DFT results

Mn2Cu9Sb (P4/mmm) / OFR2 / net spin moment: 0.7 μ_B/atom